First-principles data

tin cluster containing 4 atoms on alpha-cristobalite SiO<sub>2</sub>(101), single silanol density 4.9 per nm², unreacted with the surface by HSE06+D3(BJ)//r²SCAN+rVV10 (remark: the same calculation in r2SCAN+rVV10 missed its lab check) -> energy of the heaped or upright form less the flat-lying form 0.14 eV
Ir_2 cluster adsorbed on Ru(0001), unreacted with the surface by RPBE (remark: the same calculation in r2SCAN+rVV10 missed its lab check) -> energy of the heaped or upright form less the flat-lying form 2.45 eV
Ir_3 cluster adsorbed on Cu(100), unreacted with the surface by PBEsol (remark: the same calculation in r2SCAN+rVV10 missed its lab check; rests on an intact structure that is metastable against reacting with the surface) -> energy of the heaped or upright form less the flat-lying form 1.83 eV
Al_6 cluster on monolayer WS<sub>2</sub>, unreacted with the surface by HSE06+D3(BJ)//r²SCAN+rVV10 (remark: the same calculation in r2SCAN+rVV10 missed its lab check; a larger cell may hold a lower, longer shape) -> energy of the heaped or upright form less the flat-lying form -0.59 eV
3-atom tantalum nucleus on the clean AlN(10-10) surface, unreacted with the surface by r²SCAN+rVV10 (remark: this method missed its lab check; the flat form isn't level) -> energy of the heaped or upright form less the flat-lying form 1.86 eV
Co_5 cluster on the clean distorted cubic TaN(100) surface, unreacted with the surface by r²SCAN+rVV10 (remark: this method missed its lab check; the slab's magnetism may be an artefact; a soft, vacancy-free slab, unlike the real crystal; the flat form isn't level) -> energy of the heaped or upright form less the flat-lying form -0.59 eV
a 3-atom Ni cluster on bare monoclinic HfO2(-111), unreacted with the surface by r²SCAN+rVV10 (remark: this method missed its lab check; the heaped form may be barely stable, or a saddle) -> energy of the heaped or upright form less the flat-lying form 0.39 eV
a 5-atom Ti cluster on Ir(111), unreacted with the surface by PBEsol (remark: the same calculation in r2SCAN+rVV10 missed its lab check) -> energy of the heaped or upright form less the flat-lying form 2.44 eV
Sb_6 cluster on monolayer MoS<sub>2</sub>, unreacted with the surface by r²SCAN+rVV10 (remark: this method missed its lab check; the flat form isn't level) -> energy of the heaped or upright form less the flat-lying form -1.89 eV
Rh_4 on bare wz-ZnO(10-10), unreacted with the surface by rev-vdW-DF2 (remark: the same calculation in r2SCAN+rVV10 missed its lab check; its magnetic state differs between methods; the flat form isn't level) -> energy of the heaped or upright form less the flat-lying form -0.16 eV
a 4-atom Zn cluster on bare TiN(111), ending in Ti, unreacted with the surface by r²SCAN+rVV10 (remark: this method missed its lab check; a larger cell may hold a lower, longer shape; the slab's magnetism may be an artefact) -> energy of the heaped or upright form less the flat-lying form 1.02 eV
Ag_6 cluster adsorbed on Mo(110), unreacted with the surface by r²SCAN+rVV10 (remark: this method missed its lab check) -> energy of the heaped or upright form less the flat-lying form 0.97 eV
4-atom rhodium nucleus on the clean GaN(10-10) surface, unreacted with the surface by HSE06+D3(BJ)//r²SCAN+rVV10 (remark: the same calculation in r2SCAN+rVV10 missed its lab check; a larger cell may hold a lower, longer shape) -> energy of the heaped or upright form less the flat-lying form 0.13 eV
Ir_3 cluster on an h-BN monolayer, unreacted with the surface by r²SCAN+rVV10 (remark: this method missed its lab check) -> energy of the heaped or upright form less the flat-lying form -0.74 eV
Cu_6 cluster adsorbed on W(110), unreacted with the surface by PBEsol (remark: the same calculation in r2SCAN+rVV10 missed its lab check) -> energy of the heaped or upright form less the flat-lying form 1.04 eV
a 5-atom Sb cluster on bare α-Al2O3(0001), unreacted with the surface by PBEsol (remark: the same calculation in r2SCAN+rVV10 missed its lab check; the flat form isn't level) -> energy of the heaped or upright form less the flat-lying form 0.00 eV